Calculated properties

Ga_Hf near the a-HfO2/a-InGa3Zn2O8 interface, 5.8 Å into the amorphous HfO2 from interface 2, at a site bonded to 7 O; HSE06 (remark: one site in one model); total spin moment in charge state -1: 0.00 μB; nearest-neighbor distance of the Ga atom, to O, charge state -1: 1.890 Å; IAO charge on the gallium atom (q = -1): 1.04 e
Al_Ga near the a-Al2O3/a-InGaZnO4 interface, 0.3 Å into the amorphous InGaZnO4 from interface 2, at a site bonded to 5 O; HSE06 (remark: one site in one model); total spin moment in charge state +1: 1 μB; nearest-neighbor distance of the Al atom, to O, charge state +1: 1.806 Å; IAO charge on the aluminum atom (q = +1): 1.29 e; maximum Hirshfeld spin moment on a single atom (O), charge state +1: 0.49 μB
V_N–F complex near the pseudomorphic Al0.25Ga0.75N/GaN(0001) interface, 1.0 Å into the Al0.25Ga0.75N from interface 1, the Ga face, (0001), of GaN against Al0.25Ga0.75N; HSE06 (remark: one site in one model); total spin moment in charge state 0: 0.00 μB; nearest-neighbor distance of the F atom, to Ga, charge state 0: 1.915 Å; IAO charge on the fluorine atom (q = 0): -0.45 e
H_ad on free-standing ML WSi2N4; HSE06 (remark: such sites, shapes and spins missed their lab check); net spin magnetic moment (q = +1): 0.0 μB; separation between the H atom and its closest neighbour, N, for q = +1: 1.03 Å; H height above the top atomic layer in charge state +1: 1.08 Å; Bader charge of the H atom in charge state +1: 0.45 e; net spin magnetic moment (q = 0): 1 μB; separation between the H atom and its closest neighbour, Si, for q = 0: 1.47 Å
defect complex of an indium vacancy and an added hydrogen atom near the a-HfO2/a-In2O3 heterointerface, 0.8 Å into the amorphous In2O3 from interface 1; HSE06 (remark: one site in one model); total spin moment in charge state +2: 0.00 μB; nearest-neighbor distance of the H atom, to O, charge state +2: 0.967 Å; IAO charge on the hydrogen atom (q = +2): 0.40 e
near-interfacial H_i defect in an a-Y2O3/a-SiO2 stack, 5.6 Å into the amorphous Y2O3 from interface 2, bonded to 1 O + 1 Y at charge +1, bonded to 4 Y at charge -2; HSE06 (remark: one site in one model; its depth differs with its charge); total spin moment in charge state -2: 1 μB; nearest-neighbor distance of the H atom, to Y, charge state -2: 2.108 Å; IAO charge on the hydrogen atom (q = -2): -0.26 e; maximum Hirshfeld spin moment on a single atom (Y), charge state -2: 0.27 μB
interstitial H near the interface of pseudomorphic Ge on Si(001), 4.1 Å into the Si from interface 1, bonded to 2 Si at charge +1, bonded to 1 Si at charge -1; HSE06 (remark: one site in one model; its depth differs with its charge); total spin moment in charge state +1: 0.00 μB; nearest-neighbor distance of the H atom, to Si, charge state +1: 1.582 Å; IAO charge on the hydrogen atom (q = +1): -0.14 e
O vacancy plus N close to the interface between monoclinic-phase HfO2(001) and amorphous SiO2, 2.5 Å into the monoclinic HfO2 from interface 1; HSE06 (remark: one site in one model); total spin moment in charge state +3: 0.00 μB; nearest-neighbor distance of the N atom, to O, charge state +3: 1.413 Å; IAO charge on the nitrogen atom (q = +3): -0.15 e
Sn on Ga's site near the interface of amorphous SiO2 on amorphous InGaZnO4 (model 2), 4.8 Å into the amorphous InGaZnO4 from interface 1, at a site bonded to 5 O; HSE06 (remark: one site in one model); total spin moment in charge state +1: 0.00 μB; nearest-neighbor distance of the Sn atom, to O, charge state +1: 1.962 Å; IAO charge on the tin atom (q = +1): 1.76 e
In_Hf near the a-HfO2/a-InGaZnO4 interface, 5.7 Å into the amorphous HfO2 from interface 1, at a site bonded to 7 O; HSE06 (remark: one site in one model); total spin moment in charge state +1: 0.00 μB; nearest-neighbor distance of the In atom, to O, charge state +1: 2.030 Å; IAO charge on the indium atom (q = +1): 1.15 e
C at an interstitial site near the interface between (0001)-oriented 4H-SiC and its Al2O3 overlayer, 0.6 Å into the amorphous Al2O3 from interface 2, the C face, (000-1), of 4H-SiC against Al2O3, bonded to 1 C + 1 O at charge +2, bonded to 1 Al + 1 C + 1 O at charge -4; HSE06 (remark: one site in one model); total spin moment in charge state -4: 0.00 μB; nearest-neighbor distance of the C atom, to O, charge state -4: 1.285 Å; IAO charge on the carbon atom (q = -4): 0.10 e
N dangling bond (backed by two Si) with added OH near the interface of Si4O5N2 on Si(001), 4.5 Å into the amorphous Si4O5N2 from interface 2; HSE06 (remark: one site in one model); total spin moment in charge state 0: 0.00 μB
Ni on Si's site near the interface of pseudomorphic Si0.75Ge0.25 on Si(001), 2.1 Å into the Si0.75Ge0.25 from interface 1, at a site bonded to 4 Si; HSE06 (remark: one site in one model); total spin moment in charge state +1: 1 μB; nearest-neighbor distance of the Ni atom, to Si, charge state +1: 2.263 Å; IAO charge on the nickel atom (q = +1): 0.37 e; maximum Hirshfeld spin moment on a single atom (Ni), charge state +1: 0.27 μB
Al_Sn in a puckered SnS single layer without substrate; HSE06 (remark: such sites, shapes and spins missed their lab check); net spin magnetic moment (q = +1): 0.0 μB; separation between the Al atom and its closest neighbour, S, for q = +1: 2.25 Å; Bader charge of the Al atom in charge state +1: 2.32 e; net spin magnetic moment (q = 0): 1 μB; separation between the Al atom and its closest neighbour, S, for q = 0: 2.24 Å; Bader charge of the Al atom in charge state 0: 2.32 e
Si vacancy near the interface between SiO2 and relaxed Si0.75Ge0.25(001), 7.9 Å into the Si0.75Ge0.25 from interface 1, at a site bonded to 1 Ge + 3 Si; HSE06 (remark: one site in one model); total spin moment in charge state +2: 0.00 μB; shortest interatomic distance across the vacant site, Si-Ge, for charge state q = +2: 3.71 Å
interstitial Si near the interface of SiO2 on Si(001) (model 3), 5.4 Å into the Si from interface 1, bonded to 4 Si at charge +2, bonded to 4 Si at charge -1; HSE06 (remark: one site in one model; its depth differs with its charge); total spin moment in charge state +1: 1 μB; distance from the Si atom to its nearest bonded neighbour, Si, charge state +1: 2.413 Å; IAO charge on the silicon atom (q = +1): 0.07 e; maximum Hirshfeld spin moment on a single atom (Si), charge state +1: 0.20 μB
interstitial hydrogen near the interface of a HfO2/SiO2 stack on Si0.75Ge0.25(001) strained to the Si lattice, 3.7 Å into the Si0.75Ge0.25 from interface 1, the upper (001) face of Si0.75Ge0.25 against SiO2, bonded to 2 Si at charge +1, bonded to 1 Si at charge -1; HSE06 (remark: one site in one model); total spin moment in charge state +1: 0.00 μB; nearest-neighbor distance of the H atom, to Si, charge state +1: 1.602 Å; IAO charge on the hydrogen atom (q = +1): -0.14 e
•Si(Si)_3 with added SH near the interface between Si2N2O and Si(001), 1.0 Å into the Si from interface 2; HSE06 (remark: one site in one model; its depth differs with its charge); total spin moment in charge state 0: 0.00 μB
Si dangling bond (backed by two Si and one O) with added O near the interface of HfO2/SiO2 on Si(001), 0.6 Å into the Si from interface 1, the upper (001) face of Si against SiO2; HSE06 (remark: one site in one model; the passivant also bonds to other atoms; the defect moves or rebonds away from this site); total spin moment in charge state +1: 0.00 μB; nearest-neighbor distance of the O atom, to Si, charge state +1: 1.608 Å; IAO charge on the oxygen atom (q = +1): -0.88 e
one He atom on free-standing graphene with a four-atom hole (one C and its three neighbours), in its physisorption well; HSE06-D3(BJ) on r²SCAN+rVV10 geometries; net spin magnetisation: 1 μB
an O vacancy with added H near the interface of Hf0.5Zr0.5O2/SiO2 on Si(001), 0.1 Å into the amorphous Hf0.5Zr0.5O2 from interface 2, the first interface of SiO2 with Hf0.5Zr0.5O2; HSE06 (remark: one site in one model; the passivant doesn't stay bonded at the defect; its depth differs with its charge); total spin moment in charge state -1: 0.00 μB; nearest-neighbor distance of the H atom, to O, charge state -1: 0.967 Å; IAO charge on the hydrogen atom (q = -1): 0.43 e
interstitial Co inside the layer in free-standing monolayer InSe; HSE06 (remark: such sites, shapes and spins missed their lab check); net spin magnetic moment (q = +2): 3 μB; separation between the Co atom and its closest neighbour, Se, for q = +2: 2.37 Å; Bader charge of the Co atom in charge state +2: 0.47 e; net spin magnetic moment (q = +1): 2 μB; separation between the Co atom and its closest neighbour, Se, for q = +1: 2.65 Å; Bader charge of the Co atom in charge state +1: 0.19 e
a Si dangling bond (backed by three N) with As in place of the Si near the interface of Si3N4 on the polar faces of Al0.25Ga0.75N, 1.0 Å into the amorphous Si3N4 from interface 2, the N face, (000-1), of Al0.25Ga0.75N against Si3N4; HSE06 (remark: one site in one model); total spin moment in charge state 0: 0.00 μB; nearest-neighbor distance of the As atom, to N, charge state 0: 1.895 Å; IAO charge on the arsenic atom (q = 0): 1.01 e
N_O near the a-HfO2/a-InGaZn4O7 interface, 1.7 Å into the amorphous HfO2 from interface 2, at a site bonded to 3 Hf; HSE06 (remark: one site in one model); total spin moment in charge state 0: 1 μB; nearest-neighbor distance of the N atom, to Hf, charge state 0: 2.125 Å; IAO charge on the nitrogen atom (q = 0): -0.73 e; maximum Hirshfeld spin moment on a single atom (N), charge state 0: 0.67 μB